First-principles data

Formula	Space group	System	Method	Result
C1 Ge9	R3m, no. 160	Al_Ge (site 8 of 9), sublattice concentration 1/36	DFT (r2SCAN)	a 3.876 Å; lattice parameter c 47.73 Å; average distance from the dopant site to its nearest neighbor 1.965 Å; relative change in mean atomic volume -0.025 %
MoF5 (molybdenum fluoride)	C2/c, no. 15	-	r2SCAN+rVV10	a 9.392 Å; lattice constant b 4.882 Å; lattice parameter c 7.521 Å
Cs2CuAuBr6	I4/mmm	K substituting for Cs, 1 in 8	DFT (r2SCAN)	a 7.652 Å; lattice parameter c 11.28 Å; ⟨d⟩ from the doped site to its 12 NNs 3.839 Å; relative change in mean atomic volume -0.844 %
Ni2In2Bi intermetallic	P3m1, no. 156	Si_Bi, sublattice concentration 1/6	DFT (r2SCAN)	a 4.445 Å; lattice parameter c 5.473 Å; ⟨d⟩ from the doped site to its 11 NNs 2.801 Å; relative change in mean atomic volume -2.170 %
4H-NbSe2	P-6m2	N substituting for Se (site 3 of 4), 1 in 24	r2SCAN+D3(BJ)	a 3.444 Å; lattice parameter c 25.26 Å; ⟨d⟩ from the doped site to its 3 NNs 2.024 Å; relative change in mean atomic volume -0.853 %
Ga1 In3 Se3 Te1	Pm, no. 6	-	r2SCAN+D3(BJ)	a 6.985 Å; lattice constant b 4.040 Å; lattice parameter c 8.790 Å; D_calc 5.400 g/cm3; mean NN distance 2.598 Å; conventional-cell β 105.1 deg
PtPd3Al3Si	R3	Ga substituting for Pt, 1 in 4	DFT (r2SCAN)	a 6.948 Å; lattice parameter c 8.260 Å; ⟨d⟩ from the doped site to its 13 NNs 2.803 Å; relative change in mean atomic volume 0.839 %
alpha-Nb2C	Pnma, no. 62	Ti_Nb (site 2 of 2), sublattice concentration 1/16	DFT (r2SCAN)	a 10.91 Å; lattice constant b 3.104 Å; lattice parameter c 4.965 Å; ⟨d⟩ from the doped site to its 3 NNs 2.169 Å; relative change in mean atomic volume -0.418 %
MgBi2Te4	-	Zr substituting for Bi in a sheet, 1 in 8	DFT (r2SCAN)	a 4.348 Å; vertical distance between the top and bottom atoms 10.97 Å; ⟨d⟩ from the doped site to its 6 NNs 2.984 Å; relative change in area per atom -0.785 %
LaOH	F-43m	P substituting for O, 1 in 8	DFT (r2SCAN)	a 5.781 Å; ⟨d⟩ from the doped site to its 4 NNs 2.684 Å; relative change in mean atomic volume 5.799 %
scheelite-type YVO4	I41/a	H substituting for O, 12.5% H	hybrid DFT (HSE06)	a 5.051 Å; lattice parameter c 11.12 Å; average distance from the dopant site to its nearest neighbor 1.744 Å; relative change in mean atomic volume 0.525 %
As2 Ga5 P2 Sb1	C2, no. 5	Ge_As, sublattice concentration 1/6	DFT (r2SCAN)	a 12.65 Å; lattice constant b 5.657 Å; lattice parameter c 8.964 Å; ⟨d⟩ from the doped site to its 4 NNs 2.427 Å; relative change in mean atomic volume 0.100 %
ordered W0.25Mo0.75Se2	P-6m2, no. 187	Cl_Se (site 2 of 4), 4.17% Cl doping	r2SCAN+D3(BJ)	a 3.297 Å; lattice parameter c 25.97 Å; ⟨d⟩ from the doped site to its 3 NNs 2.503 Å; relative change in mean atomic volume -0.558 %
BaPd2Cd intermetallic	Pmmn, no. 59	-	DFT (r2SCAN)	a 4.624 Å; lattice constant b 7.422 Å; lattice parameter c 5.966 Å; D_calc 7.505 g/cm3; mean NN distance 2.837 Å; mean nearest-neighbour (NN) distance of palladium for a coordination number of 10 3.046 Å
LaNiCu11 intermetallic	P-1, no. 2	-	DFT (r2SCAN)	a 4.814 Å; lattice constant b 6.364 Å; lattice parameter c 6.489 Å
NbIr intermetallic	P4/mmm, no. 123	Rh_Nb, 25% Rh doping	DFT (r2SCAN)	a 2.808 Å; lattice parameter c 3.869 Å; ⟨d⟩ from the doped site to its 12 NNs 2.784 Å; relative change in mean atomic volume -3.670 %